Computed values

We ran PET-OMat-S (machine-learned potential) on AlGa₃InAs₅ (space group R3m) and found that its θ_D from elastic constants is 300.8 K.

We ran GGA-PBEsol on ordered Hf₀.₅Ti₀.₅N (space group P4/mmm) and found that its θ_D from elastic constants is 637.9 K.

When marcasite-type iron diphosphide (space group Pnnm) is calculated with GGA-PBE, the θ_D from elastic constants is 770.1 K.

We ran SevenNet-l3i5+D3(BJ) (machine-learned potential) on ordered Cd₀.₅Zn₀.₅Se (space group P4̄m2) and found that its θ_D from elastic constants is 186.8 K.

When Ga₆P₂AsSb₃ (space group Pmm2) is calculated with GGA-PBEsol, the θ_D from elastic constants is 306.1 K.

We ran r²SCAN on Al₂AsBi (space group P4̄m2) and found that its θ_D from elastic constants is 282.1 K.

Experiment gives Ni (Fm-3m) a Debye temperature of 450 K (calorimetric, low-temperature limit). When Ni (space group Fm-3m) is calculated with GGA-PBE, the θ_D from elastic constants is 488.4 K.

Experimentally, PbTe (Fm-3m) has a Debye temperature of 130 K (calorimetric, average over 20-260 K). We ran r2SCAN+rVV10 on PbTe (lead monotelluride) (space group Fm3̄m) and found that its θ_D from elastic constants is 187.1 K.